Simulation summary

We ran GGA-PBEsol on HfNbO4 (space group I-4m2) and found that its density of states within about 0.2 eV of the Fermi level is 0.701 states/eV per atom, its shear modulus (Hill average) is 23.75 GPa, its Young's modulus (Hill average) is 68.09 GPa, its elastic constant C11 is 274.4 GPa, its elastic constant C12 is 221.6 GPa and its elastic constant C13 is 156.5 GPa. When CoPtSi₂ (space group Pmc2₁) (strained +2.25% in shear between [100] and [010]) is calculated with GGA-PBEsol, the mean distance to the nearest neighbour is 2.288 Å, the shortest distance from Co to its first shell of neighbours is 2.253 Å and the longest distance from Co to its first shell of neighbours is 2.870 Å. When WS₂ (space group P6₃/mmc) ([112̄0] axis strained uniaxially by +2%) is calculated with PET-MAD-S 1.6+D3(BJ) (machine-learned potential), the energy relative to the unstrained cell is 5.308 meV/atom and the uniaxial stress, positive in tension is 4.653 GPa. When Al₂AsSb (space group P4̄m2) is calculated with GGA-PBEsol, the elastic constant C13 is 46.33 GPa, the elastic constant C33 is 92.43 GPa, the elastic constant C44 is 42.71 GPa, the Poisson's ratio (Hill average) is 0.270, the Vickers hardness (empirical estimate) is 5.071 GPa and the longitudinal speed of sound in a polycrystal is 5.149 km/s.